Calculated properties

Q: What does revTPSS give for CaPb2Zr3O9 (P4mm)?
A: The theoretical band gap is 2.59 eV.